When the 3C polytype of SiC (F-43m) with titanium substituting for 6.25% of the carbon at a dopant density of 3.0×10²¹ cm⁻³ (periodically repeated neutral impurity with 3m point symmetry, at the pure host's r2SCAN lattice constants, SOC not included) is calculated with HSE06 on r2SCAN geometries (remark: not checked against measurements; the valence band edge is ill-defined), the calculated mean position of the second-lowest impurity band in the band gap with respect to the valence band top is 1.82 eV, the calculated lower band edge of the next-to-lowest impurity band in the gap, above E$_{V}$ is 1.23 eV, the calculated top of the second-lowest impurity-state band lying in the gap relative to the valence band maximum is 2.06 eV, the occupancy of the second-lowest band of impurity states in the forbidden gap is 100 %, the fraction on the titanium atom of the second-lowest impurity band in the gap is 45 % and the weight on atoms neighboring Ti of the second-lowest impurity band in the band gap is 24 %.